AlAs (aluminum arsenide) [F-43m, cubic], in uniaxial strain normal to (111), lateral lattice held | PBEsol | Cauchy stress at 18% tensile strain: 14.0 GPa | Cauchy stress at 19.5% tensile strain: 13.7 GPa | Cauchy stress at 21% tensile strain: 13.2 GPa